compound; symmetry; case; functional; remark; result
(001) orthorhombic NbPtSi surface; Pnma; 3.7 Å film; LDA; doubtful: it includes the strain energy of another functional's geometry; γ_surf 2.51 J m-2
MgCd4Se2Te3; Cm; -; r2SCAN+rVV10; -; hole effective mass m_h* harmonically averaged over directions 0.284 m₀
trigonal Hf2Se2Te4Zr; P3m1; neutral point defect Se_Zr, 36-atom cell; HSE06+D3(BJ); -; density of states N(E) averaged over approximately E_F ± 0.4 eV 0.126 states/eV per atom
tetragonal ordered W0.4Mo0.6; I4/mmm; -; OFR2; -; density of states N(E) averaged over approximately E_F ± 0.2 eV 0.534 states/eV per atom
(10-11) rhombohedral AgMg4Pt2 surface; R-3m; 11.5 Å film; HSE06; -; calculated band gap E_g 0.00 eV
cubic Mg4O3Se; Pm-3m; -; HSE06; -; median optical transition energy E_med 9.890 eV
HfPd5Al; P4/mmm; Cd substituting for Pd (12-fold site), 1 in 20; PBEsol; -; substitution energy 0.92 eV
orthorhombic GaInSn2Sr3; Imm2; -; PBEsol; -; V/N 31.5 Å^3/atom
δ-Al3Ni2; -; point defect Si_Ni, 1 in 18; HSE06; -; density of states N(E) averaged over approximately E_F ± 0.4 eV 0.183 states/eV per atom
monoclinic HfSe4Sn; P2_1/m; sheet, 2 layers; r2SCAN+D3(BJ); -; cleavage energy 0.32 J m-2
tetragonal Al4Pt2RhRu; P4mm; neutral point defect v_Pt (next to 8 Al, 5 Pt and 1 Ru), 32-atom cell; r2SCAN; -; "average outward displacement of the defect's nearest neighbors -0.045 Å; maximum host-atom displacement 0.097 Å"
orthorhombic GeNi4Si3Zr3; Imm2; -; PBEsol; -; "density of states N(E) averaged over approximately E_F ± 0.4 eV 0.410 states/eV per atom; formation energy referenced to the Immm phases of Zr3Ni4Ge4 and Zr3Ni4Si4 -12.50 meV atom⁻¹"
tetragonal Ag8Pt; I4/mmm; point defect Li_Ag (next to 10 Ag and 2 Pt), 1 in 24; PBEsol; -; substitution energy -0.69 eV
orthorhombic B3TaV; Cmcm; neutral point defect Va_V, 50-atom cell; r2SCAN+SOC; -; density of states N(E) averaged over approximately E_F ± 0.4 eV 0.281 states/eV per atom
monoclinic ordered Hf0.5Zr0.5S3; Pm; -; HSE06+D3(BJ); -; "hole effective mass m_h* harmonically averaged over directions 0.642 m₀; formation energy referenced to the P21/m phases of HfS3 and ZrS3 0.553 meV atom⁻¹"
monoclinic Ga8N7P; Cm; -; r2SCAN; -; "a-axis length 10.66 Å; unit-cell parameter b 6.523 Å; lattice parameter c 7.777 Å"